Antisite In on the Zn sublattice (InZn) in spinel ZnIn₂O₄ (Fd-3m, no. 227) (in the growth that favours it most) was studied in r²SCAN with HSE06 band edges (remark: further charges may be stable; Its formation energy is below zero at every Fermi level, so either the crystal takes up this defect in bulk, or a competing phase that would limit it isn't listed), where its defect formation energy ΔH_D,q (q = 0, E_F = E_V) equals -0.18 eV.
Sb on Sn's site in Sn7GeO16 (Immm) (site 2a at 0 0 0, in the growth that favours it most) was studied in r²SCAN with HSE06 band edges (remark: further charges may be stable), where its defect formation energy ΔH_D,q (q = 0, E_F = E_V) equals 0.04 eV.